Simulation summary

According to r²SCAN, with a core hole, orthorhombic lanthanum nickel nitride La2NiN (space group #63) (element: Ni) has a mean Ni 2p3/2 binding energy with a core hole of 852.44 eV and a range of the Ni 2p3/2 binding energies over the sites of 0.00 eV.
According to r²SCAN, with a core hole, cubic ScNi4In intermetallic (space group #216) (element: Ni) has a mean Ni 2p3/2 binding energy with a core hole of 852.32 eV and a range of the Ni 2p3/2 binding energies over the sites of 0.00 eV.
At the r²SCAN, with a core hole level, orthorhombic tantalum cobalt nickel germanide Ta2Co2NiGe (space group #63) (element: Ni) shows a mean Ni 2p3/2 binding energy with a core hole of 852.98 eV and a range of the Ni 2p3/2 binding energies over the sites of 0.00 eV.
According to r²SCAN, with a core hole, tetragonal Hf2NiIr4Pt intermetallic (space group #123) (element: Ni) has a mean Ni 2p3/2 binding energy with a core hole of 852.33 eV and a range of the Ni 2p3/2 binding energies over the sites of 0.00 eV.
According to r²SCAN, with a core hole, trigonal YNi2Bi2 intermetallic (space group #164) (element: Ni) has a mean Ni 2p3/2 binding energy with a core hole of 851.98 eV and a range of the Ni 2p3/2 binding energies over the sites of 0.00 eV.
At the r²SCAN, with a core hole level, cubic terbium magnesium nickel hydride TbMgNiH4 (space group #198) (element: Ni) shows a mean Ni 2p3/2 binding energy with a core hole of 853.97 eV and a range of the Ni 2p3/2 binding energies over the sites of 0.00 eV.
At the r²SCAN, with a core hole level, rhombohedral terbium magnesium nickel hydride Tb3Mg5Ni4H16 (space group #146) (element: Ni) shows a mean Ni 2p3/2 binding energy with a core hole of 853.94 eV and a range of the Ni 2p3/2 binding energies over the sites of 0.08 eV.